First-principles data

Calculations on thermal ALD of Ru on Ru(0001) from Ru(dmpd)2, then O3, then H2 (doses: 10 Pa for 2 s then 100 Pa for 10 s then 100 Pa for 10 s, with 5 s purges, dmpd: 2,4-dimethylpentadienyl) with a mean-field microkinetic model on optB88-vdW//rev-vdW-DF2 (worse than guessing on published processes) (remark: this model missed its lab check; the model has no sink for the precursor's carbon, so any that stays limits growth; no growth of Ru; that may be false, as this functional puts deposition too far uphill) yield a net Ru loading per cycle at T = 200 °C of 0.022 atoms/nm².

With r2SCAN-D4//ωB97X-D3(BJ), we obtain for the gas-phase reaction Hf(CH3)2Cp2 + cyclo[NHSiH2NHSiH2] → Hf(cyclo[NSiH2NHSiH2])(CH3)2Cp + CpH (second reactant: a molecular model of a silazane ring of two Si; surface modeled: silicon nitride) (remark: not checked against measurements; a structure keeps a stray imaginary mode) a ΔH of reaction at 298 K of 53.3 kJ/mol.